crystal	symmetry	theory	bulk modulus K [GPa]
MgIr3	Imm2	HSEsol	298
rhombohedral La₂Te₃	R3̄c	DFT-PBEsol	41
NaBeAs	P-6m2	MACE-MPA-0 (machine-learned potential)	46
LiHgSBr	P3m1	DFT-PBEsol	36
orthorhombic ScCuSnS₃	Cmc2₁	SevenNet-0+D3(BJ) (machine-learned potential)	54
Ta4NbV2	Cmmm	hybrid DFT (HSE06)	206
trigonal Li₃YAs₂	P3̄m1	DFT (r2SCAN)	58
tetragonal Ta₂Cu	I4/mcm	DFT-PBEsol	216
cubic MgZrIrTl	F4̄3m	PET-MAD-S 1.6 (machine-learned potential)	117
tetragonal TiCoAg	I4mm	DFT-PBEsol	155
orthorhombic NbTi₃N₄	Pmmm	MACE-MPA-0 (machine-learned potential)	262
Al2AsSb	Pmm2	PET-MAD-S 1.6 (machine-learned potential)	58